{"formula": "ilmenite cadmium metastannate", "case": "[112̄0] axis strained uniaxially by +0.75%", "xc": "MACE-MPA-0 (machine-learned potential)", "energy relative to the unstrained structure [meV atom⁻¹]": 0.372, "axial stress under uniaxial loading (tensile positive) [GPa]": 1.184}